Na3SH in Pm-3m
functional: DFT (r2SCAN)
hole effective mass (harmonic mean over directions): 1.459 m_e

ScPO4 in P2/c
functional: vdW-DF
hole effective mass (harmonic mean over directions): 1.937 m_e